{"compound": "Ir3Pt2P2", "space_group": "C2/c", "method": "r2SCAN+rVV10", "density [g/cm³]": 16.84, "energy above competing phases [meV/atom]": 253, "cohesive energy [eV/atom]": 6.18, "states at Fermi level [per eV per atom]": 0.42}
{"compound": "monoclinic gold tin fluoride AuSnF₃", "space_group": "P2₁/m", "method": "r2SCAN+rVV10", "density [g/cm³]": 8.24, "energy above competing phases [meV/atom]": 73, "cohesive energy [eV/atom]": 4.03, "states at Fermi level [per eV per atom]": 0.06}
{"compound": "trigonal strontium carbide Sr₆C", "space_group": "P3̄1m", "method": "r²SCAN", "density [g/cm³]": 2.71, "cohesive energy [eV/atom]": 2.48, "states at Fermi level [per eV per atom]": 0.83}
{"compound": "hexagonal yttrium zirconium nickel silicide YZrNi₂Si₂", "space_group": "P6₃/mmc", "method": "r²SCAN", "density [g/cm³]": 5.93, "energy above competing phases [meV/atom]": 38, "cohesive energy [eV/atom]": 5.59, "states at Fermi level [per eV per atom]": 0.46}
{"compound": "hexagonal La-Ag-Al compound La₃Ag₃Al₂", "space_group": "P6̄2m", "method": "r²SCAN", "density [g/cm³]": 6.46, "energy above competing phases [meV/atom]": 107, "cohesive energy [eV/atom]": 3.74, "states at Fermi level [per eV per atom]": 0.74}
{"compound": "triclinic gallium silicide Ga₅Si", "space_group": "P1̄", "method": "r²SCAN", "density [g/cm³]": 5.34, "energy above competing phases [meV/atom]": 29, "cohesive energy [eV/atom]": 3.12, "states at Fermi level [per eV per atom]": 0.14}
{"compound": "rhombohedral vanadium molybdenum manganese boride VMo₂MnB₈", "space_group": "R3m", "method": "r²SCAN", "density [g/cm³]": 6.32, "energy above competing phases [meV/atom]": 16, "cohesive energy [eV/atom]": 6.22, "states at Fermi level [per eV per atom]": 0.28}
{"compound": "Ni3BBrO8", "space_group": "R-3m", "method": "r2SCAN+U", "density [g/cm³]": 4.31, "energy above competing phases [meV/atom]": 329}
{"compound": "rhombohedral strontium gadolinium oxide Sr₂Gd₂O₅", "space_group": "R3m", "method": "r²SCAN", "density [g/cm³]": 6.51, "energy above competing phases [meV/atom]": 136, "cohesive energy [eV/atom]": 6.13}
{"compound": "triclinic NaFe₄In₅Mo₆O₃₂", "space_group": "P1", "method": "r2SCAN+U", "density [g/cm³]": 4.96, "energy above competing phases [meV/atom]": 67}
{"compound": "trigonal calcium gallium arsenide Ca₄Ga₅As", "space_group": "P3̄m1", "method": "r²SCAN", "density [g/cm³]": 4.16, "energy above competing phases [meV/atom]": 55, "cohesive energy [eV/atom]": 3.28, "states at Fermi level [per eV per atom]": 0.31}
{"compound": "ZnZrTe3", "space_group": "C2/m", "method": "r2SCAN+rVV10", "density [g/cm³]": 5.88, "energy above competing phases [meV/atom]": 132, "cohesive energy [eV/atom]": 3.75}
{"compound": "triclinic MoSbS₄", "space_group": "P1̄", "method": "r2SCAN+rVV10", "density [g/cm³]": 4.53, "energy above competing phases [meV/atom]": 51, "cohesive energy [eV/atom]": 4.09}
{"compound": "tetragonal Hf-Mo-Ru compound HfMoRu", "space_group": "P4mm", "method": "r²SCAN", "density [g/cm³]": 12.65, "energy above competing phases [meV/atom]": 21, "cohesive energy [eV/atom]": 6.65, "states at Fermi level [per eV per atom]": 0.33}
{"compound": "orthorhombic Co-Ga compound Co₁₃Ga₃", "space_group": "Amm2", "method": "r²SCAN", "density [g/cm³]": 8.92, "energy above competing phases [meV/atom]": 49, "cohesive energy [eV/atom]": 4.39, "states at Fermi level [per eV per atom]": 0.46}
{"compound": "triclinic barium molybdenum oxide BaMo₂O₇", "space_group": "P1̄", "method": "r²SCAN", "density [g/cm³]": 4.77, "energy above competing phases [meV/atom]": 14, "cohesive energy [eV/atom]": 5.79}
{"compound": "orthorhombic KBaNbMoO₆", "space_group": "Fddd", "method": "r²SCAN", "density [g/cm³]": 5.87, "cohesive energy [eV/atom]": 5.92, "states at Fermi level [per eV per atom]": 0.113}
{"compound": "monoclinic titanium indium boride Ti₄In₃B₂", "space_group": "Pm", "method": "r²SCAN", "density [g/cm³]": 6.50, "energy above competing phases [meV/atom]": 19, "cohesive energy [eV/atom]": 4.80, "states at Fermi level [per eV per atom]": 0.37}
{"compound": "tetragonal beryllium molybdenum oxide BeMoO₄", "space_group": "I4̄", "method": "r²SCAN", "density [g/cm³]": 2.44, "energy above competing phases [meV/atom]": 13, "cohesive energy [eV/atom]": 5.82}
{"compound": "Sn", "space_group": "P42/ncm", "system": "no spin", "measured": "Sn (I41/amd): cohesive energy 303 kJ/mol (atomisation enthalpy); Sn (phase not stated): density 7.3 g/cm³ (293 K, higher of two allotrope values)", "method": "r2SCAN+rVV10", "density [g/cm³]": 5.52, "cohesive energy [eV/atom]": 3.42}
{"compound": "monoclinic Ni₅Fe₆SiO₁₆", "space_group": "P2/m", "method": "r²SCAN", "density [g/cm³]": 5.43, "energy above competing phases [meV/atom]": 14, "cohesive energy [eV/atom]": 5.28}
{"compound": "MnFe2Pd", "space_group": "Immm", "method": "r²SCAN", "density [g/cm³]": 8.38, "energy above competing phases [meV/atom]": 203, "cohesive energy [eV/atom]": 4.23, "states at Fermi level [per eV per atom]": 0.40}
{"compound": "monoclinic aluminum bismuth phosphide Al₅BiP₄", "space_group": "Pm", "method": "r2SCAN+rVV10", "density [g/cm³]": 3.61, "energy above competing phases [meV/atom]": 51, "cohesive energy [eV/atom]": 4.08, "states at Fermi level [per eV per atom]": 0.09}
{"compound": "tetragonal W-Ni compound WNi", "space_group": "P4/nmm", "method": "r²SCAN", "density [g/cm³]": 15.27, "cohesive energy [eV/atom]": 6.20, "states at Fermi level [per eV per atom]": 0.889}
{"compound": "tetragonal Sr₃Fe₂Sc₂As₂O₅", "space_group": "I4/mmm", "method": "r²SCAN", "density [g/cm³]": 5.10, "cohesive energy [eV/atom]": 5.55}
{"compound": "monoclinic MgSb₂S₄", "space_group": "C2/m", "method": "r2SCAN+rVV10", "density [g/cm³]": 3.91, "energy above competing phases [meV/atom]": 0, "cohesive energy [eV/atom]": 3.53}
{"compound": "cubic titanium manganese cobalt silicide TiMn₃Co₈Si₄", "space_group": "Pm3̄m", "method": "r²SCAN", "density [g/cm³]": 7.46, "energy above competing phases [meV/atom]": -1, "cohesive energy [eV/atom]": 4.95, "states at Fermi level [per eV per atom]": 0.22}
{"compound": "orthorhombic magnesium nickel arsenide MgNiAs", "space_group": "Pnma", "method": "r²SCAN", "density [g/cm³]": 5.85, "energy above competing phases [meV/atom]": 27, "cohesive energy [eV/atom]": 3.58, "states at Fermi level [per eV per atom]": 0.46}
{"compound": "monoclinic palladium telluride Pd₅Te₄", "space_group": "P2₁", "method": "r2SCAN+rVV10", "density [g/cm³]": 8.97, "energy above competing phases [meV/atom]": 13, "cohesive energy [eV/atom]": 3.95, "states at Fermi level [per eV per atom]": 0.43}
{"compound": "monoclinic Y₂Zr₂O₂N₂I₃F", "space_group": "C2/m", "method": "r2SCAN+rVV10", "density [g/cm³]": 5.34, "energy above competing phases [meV/atom]": 29, "cohesive energy [eV/atom]": 6.07}
{"compound": "tetragonal iron titanium nitride Fe₂Ti₃N₃", "space_group": "I4/mmm", "method": "r²SCAN", "density [g/cm³]": 6.04, "cohesive energy [eV/atom]": 6.12, "states at Fermi level [per eV per atom]": 0.38}
{"compound": "monoclinic indium tin sulfide In₁₀SnS₁₄", "space_group": "Pm", "measured": "In5Sn0.5S7 (alloy, monoclinic): density 4.88 g/cm³ (X-ray)", "method": "r2SCAN+rVV10", "density [g/cm³]": 4.89, "energy above competing phases [meV/atom]": 16, "cohesive energy [eV/atom]": 3.64}